transition-state theory on rev-vdW-DF2//r²SCAN+rVV10 predicts that MoO2Cl2 adsorbed on a full inhibitor layer of CF3COOH (bound by CF3COOH + OH* → C2O2F3* + H2O; 3.6 per nm²) on non-crystalline Al₂O₃ with 7.2 surface OH groups per square nanometer (1.11 nm² cell, gas at 10 Pa) (remark: not checked against measurements; one patch of a glass that a learned potential made; the slab has a lower form; with estimated vibrations) has a log10(θ) at adsorption-desorption equilibrium for the intact molecule, 400 °C, reactions ignored of -10.0.

transition-state theory on optB88-vdW//r²SCAN+rVV10 gives butyltrihydroxysilane adsorbed on methylated a-SiO₂ representing SiOCH, with surface densities of 2.8 nm⁻² for Si-CH₃ and 1.4 nm⁻² for OH (1.45 nm² cell, gas at 10 Pa) (remark: not checked against measurements; one patch of a glass that a learned potential made; the slab may have a lower form) a log10(θ) at adsorption-desorption equilibrium for the intact molecule, 250 °C, reactions ignored of -3.4.

transition-state theory on r²SCAN+rVV10 gives MoCl5 adsorbed on a full inhibitor layer of butylamine (bound by BuNH2 → C4H10N* + ½ H2; 6.1 per nm²) on clean tungsten (110) surface (1.48 nm² cell, gas at 10 Pa) (remark: not checked against measurements; each molecule is taken to wait as the bound ion; the adsorbed precursor is ionized, so this holds only at about one per cell; with estimated vibrations) a log10(θ) at adsorption-desorption equilibrium for the intact molecule, 400 °C, reactions ignored of -1.8.

transition-state theory on r²SCAN+rVV10 predicts that H2 adsorbed on hydroxylated monoclinic ZrO2(-111), with 4.5 bridging OH per nm², carrying the product of O-H* + RuO4 → O-RuO3(OH)* (1.33 nm² cell, gas at 10 Pa) (remark: not checked against measurements) has a log10(θ) at adsorption-desorption equilibrium for the intact molecule, 250 °C, reactions ignored of -8.2.